Computed values

Formula	System	Theory	Remark	Result
a Si dangling bond (backed by three C) near the interface of SiO2 on the polar faces of 4H-SiC (model 2)	0.8 Å into the 4H-SiC from interface 1, the Si face, (0001), of 4H-SiC against SiO2	hybrid DFT (HSE06)	one site in one model; this method failed its lab check	(+1/0) charge transition level above the VBM of 4H-SiC 1.77 eV; depth of the +1/0 charge transition level below the conduction band edge of 4H-SiC 1.36 eV; (+1/0) charge transition level above the VBM of amorphous SiO2 4.00 eV; separation between the amorphous SiO2 conduction-band edge and the +1/0 trap level, EC − Et 3.47 eV; (0/-1) charge transition level above the VBM of 4H-SiC 2.93 eV; depth of the 0/-1 charge transition level below the conduction band edge of 4H-SiC 0.21 eV
V_O centre in the near-interface region of the Al2O3/4H-SiC(0001) system	amorphous Al2O3 on 4H-SiC(000-1) (C face), interface no. 2, 3.1 Å from the interface into the Al2O3, site with 3 Al nearest neighbours	HISS	one site in one model; a nearby site is lower; a lower state of another sort isn't counted; the same calculation in HSE06 missed its lab check	(+1/0) charge transition level above the VBM of 4H-SiC 1.96 eV